Simulation summary

Within DFT (r2SCAN), LaCoIrGe2 in I-4m2 is found to have a formation energy from the elements of -0.68 eV per atom.
Within DFT (r2SCAN), trigonal CdHgZnS₃ in P3m1 (remark: without LO-TO splitting) is found to have an ω_max(Γ) of 323 cm⁻¹.
MgGeAs2O8 in C2/m was studied in WC (remark: doubtful: it includes the strain energy of another functional's geometry), where its formation energy from the elements equals -1.44 eV per atom.
Within hybrid DFT (HSE06), monoclinic Cu₂Au₂Ag in C2/c (-0.75% biaxial strain in the (001) plane) is found to have a calculated E_gap of 0.00 eV.
Within DD-r2SCANH+SOC, tetragonal YGa₃N₄ in I4̄2m is found to have a calculated smallest direct gap of 3.521 eV.
Within MACE-MPA-0 (machine-learned potential), Ru2CoAl4 in R-3m is found to have a wavenumber of the lowest-lying optical phonon at the Brillouin zone centre (negative if imaginary) of 99.02 cm⁻¹.
Within SCAN+rVV10, orthorhombic TaPd₂ in Immm (remark: doubtful: it includes the strain energy of another functional's geometry) is found to have a formation energy from the elements of -0.49 eV per atom.
rhombohedral ordered MgSe₀.₅Te₀.₅ in R3̄m (at 4 GPa) was studied in hybrid DFT (HSE06), where its calculated smallest direct gap equals 2.204 eV.
Within DFT-PBEsol, LaYO3 in P-6m2 is found to have a relative permittivity εr (electronic contribution, averaged over directions) of 3.658, a long-wavelength index of refraction (isotropic average) of 1.913 and a signed birefringence (nε − nω) of 0.252.
SnGeSi4 in P3m1 was studied in DFT-PBEsol, where its formation energy from the elements equals 0.10 eV per atom.
tetragonal InNbO₃ in P4mm was studied in hybrid DFT (HSE06), where its atomic volume equals 16.6 Å3/atom.
Within DFT-PBEsol, cubic Ni₂SiO₄ in Fd3̄m (+1.6% biaxial strain in the (110) plane) is found to have a net spin moment of 0.57 μB per atom.